DFT results

1. CuHfSi in No. 62: r²SCAN G 94.3 GPa, modulus of elasticity 238 GPa
2. anti-Th3P4-type Gd4Sb3: r²SCAN G 35 GPa, modulus of elasticity 89 GPa
3. Au2GdGe2La in No. 156: r²SCAN G 44.7 GPa, modulus of elasticity 115 GPa
4. La2NiPd in No. 38, no spin: r²SCAN G 15 GPa, modulus of elasticity 42 GPa
5. ErIr3B2 in P6/mmm: GGA-PBE G 129.1 GPa, modulus of elasticity 331 GPa
6. CaP2Rh2 in No. 139: r²SCAN G 78 GPa, modulus of elasticity 199 GPa
7. Ag3Au2Cd in No. 189: r²SCAN G 29 GPa, modulus of elasticity 80 GPa
8. BiNTi3 in No. 63: r²SCAN G 55 GPa, modulus of elasticity 143 GPa
9. LaPtIn2 in Cmcm: GGA-PBE G 26.8 GPa, modulus of elasticity 72 GPa
10. Li2NiO4Sn in No. 10: r2SCAN+U G 66 GPa, modulus of elasticity 167 GPa
11. LaEuAl2O6 in R32: GGA-PBE G 100.3 GPa, modulus of elasticity 253 GPa
12. MnO2 in No. 141: r2SCAN+U G 100 GPa, modulus of elasticity 255 GPa